Crystal & Space group & System & Theory & Remark & Spring constant for stretching between phosphorus and the closest oxygen atom [eV/Å²] & P–O stretching force constant for the 2nd to 4th nearest O atoms [eV/Å²] \\
\hline
β-Ga2O3 & C2/m & P interstitial defect, q = +5 & PBEsol & rough, as a distortion around the defect is nearly unstable & 30.5 & 26.2 \\